| crystal | space group | system | theory | remark | result |
|---|---|---|---|---|---|
| (1 0 0) tetragonal PbScY surface | I4/mmm | 9.0 Å film | r2SCAN | - | density of states within about 0.2 eV of the Fermi level 1.288 states/eV per atom |
| (1 0 0) orthorhombic Al2CoCu surface | Pmn2_1 | 8.3 Å film | PW91 | - | density of states within about 0.2 eV of the Fermi level 0.383 states/eV per atom |
| (1 0 0) orthorhombic GeNiPdSi surface | Pmn2_1 | 8.4 Å film | PBE | - | density of states within about 0.2 eV of the Fermi level 0.443 states/eV per atom |
| rhombohedral CrW4 | R-3m | - | PW91 | - | density of states within about 0.2 eV of the Fermi level 0.557 states/eV per atom |
| (1 1 0) B1 SSc surface | - | 9.1 Å film | PBEsol | - | density of states within about 0.2 eV of the Fermi level 0.693 states/eV per atom |
| (1 1 0) tetragonal C2Hf3N surface | I4/mmm | 4.6 Å film | PBEsol | - | density of states within about 0.2 eV of the Fermi level 0.260 states/eV per atom |
| orthorhombic NiPdSi2 | Pmn2_1 | - | PBEsol | - | density of states within about 0.2 eV of the Fermi level 0.248 states/eV per atom |
| (1 0 0) orthorhombic MgPb surface | Pmma | 10.7 Å film | PBEsol | doubtful: the k-mesh, or the interpolation on it, may be too coarse | density of states within about 0.2 eV of the Fermi level 0.425 states/eV per atom |
| rhombohedral C2NbTi | R-3m | - | PBEsol | - | density of states within about 0.2 eV of the Fermi level 0.310 states/eV per atom; mean Fermi velocity 6.214 10⁵ m/s |
| fcc Ca | Fm-3m | - | SCAN | - | density of states within about 0.2 eV of the Fermi level 1.146 states/eV per atom |
| Nb2VCN2 | I4/mmm | - | PBE+rVV10L | - | density of states within about 0.2 eV of the Fermi level 0.572 states/eV per atom |
| (1 0 0) tetragonal Ge2IrNiPd2 surface | P4/nmm | 3.7 Å film | PBEsol | - | density of states within about 0.2 eV of the Fermi level 0.721 states/eV per atom |
| monoclinic ReSe4W | Cm | isolated sheet, 1 layer | optB88-vdW | - | density of states within about 0.2 eV of the Fermi level 0.371 states/eV per atom |
| ScSi4V | - | thin (110)-oriented layer, about 8 Å thick (on the ordered crystal's own axes), with Y for the outermost Sc | r2SCAN | doubtful: the cells may differ in a second way, such as a distortion that only some of them made, so their differences needn't come from the stated change | density of states within about 0.2 eV of the Fermi level 0.403 states/eV per atom; spin polarisation near the Fermi level -9.35 %; largest spin moment on one atom 1.540 μB |
| trigonal PSn | P-3m1 | - | PBE | - | density of states within about 0.2 eV of the Fermi level 0.167 states/eV per atom; mean Fermi velocity 4.570 10⁵ m/s |
| tetragonal Cd | I4/mmm | - | WC | - | density of states within about 0.2 eV of the Fermi level 0.309 states/eV per atom; mean Fermi velocity 14.27 10⁵ m/s |
| Fe2P-type GePt2 | P-62m | - | PW91 | - | density of states within about 0.2 eV of the Fermi level 0.241 states/eV per atom |
| (11-20) rhombohedral CHf2N3Ti2 surface | R-3m | 6.3 Å film | PBE | - | density of states within about 0.2 eV of the Fermi level 0.487 states/eV per atom |
| cubic MgTi | Pm-3m | - | PW91 | - | density of states within about 0.2 eV of the Fermi level 0.840 states/eV per atom; mean Fermi velocity 2.036 10⁵ m/s |
| orthorhombic Ge2Si2TaTi | F222 | - | vdW-DF | - | density of states within about 0.2 eV of the Fermi level 0.277 states/eV per atom |
| orthorhombic HfSi2 | Fddd | - | PBEsol | - | density of states within about 0.2 eV of the Fermi level 0.306 states/eV per atom |
| (1 1 0) monoclinic CaNSr surface | P2/m | 9.5 Å film | PBEsol | - | density of states within about 0.2 eV of the Fermi level 0.428 states/eV per atom |
| fluorite-type AuGa2 | - | - | PBE+D3(BJ) | - | density of states within about 0.2 eV of the Fermi level 0.319 states/eV per atom; mean Fermi velocity 11.77 10⁵ m/s |
| (1 1 0) bcc Ta surface | - | 7.0 Å film | LDA | - | density of states within about 0.2 eV of the Fermi level 1.307 states/eV per atom |